First-principles data

formula & symmetry & system & method & remark & result & experiment \\
\hline
FePd₃ & I4/mmm, #139 & - & HSE06 & - & magnetic moment per atom 1.06 μ_B/atom & FePd3 (Cu3Au type (L1_2), Pm-3m): saturation moment per atom = 0.975 μB \\
Mn₂Pd₆Ag & C2/m, #12 & - & HSE03 & not the ground state & DOS within ~0.2 eV of EF 0.316 states/eV per atom; spin polarization P close to the Fermi level -25.43 %; max. atomic spin moment ms 4.500 μB & - \\
Cu2Rh2Al7 & C2/m & - & PBEsol & - & DOS within ~0.4 eV of EF 0.273 states/eV per atom & - \\
(110) MgYPdAu surface & F-43m, #216 & film thickness 4.8 Å & HSE06 & - & computed band-gap energy 0.00 eV & - \\
(100) ordered Hf₀.₅Ti₀.₅N surface & C2/m, #12 & film thickness 4.6 Å & r2SCAN & - & surface energy σ 3.02 J/m2 & - \\
Pb₂OF₂ & P4₂/nmc, #137 & - & HSE06 & - & computed minimum direct band gap 4.161 eV & - \\
scheelite-type YVO4 & I41/a & Li substituting for V, 1 in 8 & r²SCAN+rVV10 & - & substitution energy 10.55 eV & - \\
(11-20) La₂RuSi surface & R3m, #160 & film thickness 8.4 Å & HSE06 & - & DOS within ~0.2 eV of EF 0.879 states/eV per atom & - \\